Simulation summary

Task: estimate the PBEsol result for zinc blende Si₀.₅Ge₀.₅ (uniaxially strained by -2% along [111]).
Answer: lowest zone-center optical phonon frequency (negative if imaginary) 412.3 cm-1

Task: estimate the PET-OMAD-S (machine-learned potential) result for monoclinic Hf₃GeSi₂N₈ in Pm, #6.
Answer: lowest zone-center optical phonon frequency (negative if imaginary) -69.64 cm-1

Q: What does PBEsol give for a two-dimensional structure of MoTe₂ (-0.5% equibiaxial in-plane strain)?
A: The lowest zone-center optical phonon frequency (negative if imaginary) is 118.2 cm-1.

Q: What does MACE-MPA-0 (machine-learned potential) give for SrSnS2 in Pmm2?
A: The lowest zone-center optical phonon frequency (negative if imaginary) is -96.83 cm-1.

Task: estimate the MACE-MPA-0 (machine-learned potential) result for trigonal PbHgS₂ in P3m1, #156.
Answer: lowest zone-center optical phonon frequency (negative if imaginary) 16.14 cm-1

Q: What does PBE give for rock-salt ScN in Fm-3m (+1.5% biaxial strain in the (001) plane)?
A: The lowest zone-center optical phonon frequency (negative if imaginary) is 235.9 cm-1.

Task: estimate the r2SCAN result for Cd4S3Te in P3m1.
Answer: lowest zone-center optical phonon frequency (negative if imaginary) 24.66 cm-1

Q: What does EAM (force field) give for trigonal Al₂Cu in P3̄m1, #164 (remark: doubtful: it relaxed to a cell whose proportions differ from the given one's by over 8%)?
A: The lowest zone-center optical phonon frequency (negative if imaginary) is 104.0 cm-1.